Simulation summary

* (40-3)-oriented MgGa11Nb3O24 surface (space group Cm): DFT (r2SCAN) specific surface energy 0.99 J m⁻²
* ordered W0.25Mo0.75Re (space group Pm): DFT (r2SCAN) ρ 16.47 g/cc, formation energy with respect to competing phases 42 meV/atom, energy of cohesion 6.86 eV/atom, DOS at the Fermi level 0.85 per eV per atom